Simulation summary

1. hydroxylated monoclinic HfO2(001), with 7.6 bridging OH per nm², after adding 7.6 HF per nm², one impact of a neutral 25 eV Ar atom, incident along the normal, aimed at a point 0.1 Å from the highest Hf atom, on a line that passes 0.70 Å from F at the top and 1.99 Å from H at the top, slab at 0 K, depths below the host's highest atom, negative above it: r2SCAN molecular dynamics (remark: one trajectory, not a mean) depth of the projectile at t = 1.2 fs -3.19 Å, depth of the projectile at t = 7.1 fs -2.54 Å, depth of the projectile at t = 13 fs -1.90 Å, depth of the projectile at t = 20.4 fs -1.19 Å, depth of the projectile at t = 29.8 fs -0.62 Å, depth of the projectile at t = 49.4 fs -0.11 Å
2. clean Si(100) surface with the p(2×2) buckled-dimer reconstruction, one impact of a neutral 25 eV Cl atom, θ = 0° from the surface normal, impact parameter b = 1.79 Å (Si, top layer) and 0.84 Å (Si, depth 1.4 Å), T$_{slab}$ = 0 K, depth = 0 at the topmost host atom, negative above: r2SCAN molecular dynamics (remark: one trajectory, not a mean) depth of the projectile at t = 0.8 fs -3.31 Å, depth of the projectile at t = 6.1 fs -2.68 Å, depth of the projectile at t = 11.3 fs -2.05 Å, depth of the projectile at t = 16.5 fs -1.42 Å, depth of the projectile at t = 21.6 fs -0.79 Å, depth of the projectile at t = 27.2 fs -0.17 Å
3. β-Si3N4(0001) with 6.0 NH2 and 6.0 NH per nm², after 4.0 exchanges per nm² of NH2 for Cl, one impact of a neutral 25 eV Ar atom, incident along the normal, on a line that passes 1.45 Å from Cl 0.3 Å above the top and 1.65 Å from H 0.8 Å below the top, slab at 0 K, depths below the host's highest atom, negative above it: r2SCAN molecular dynamics (remark: one trajectory, not a mean) depth of the projectile at t = 1.2 fs -3.73 Å, depth of the projectile at t = 7.1 fs -3.08 Å, depth of the projectile at t = 13 fs -2.43 Å, depth of the projectile at t = 19 fs -1.80 Å, depth of the projectile at t = 26.7 fs -1.09 Å, depth of the projectile at t = 33.9 fs -0.54 Å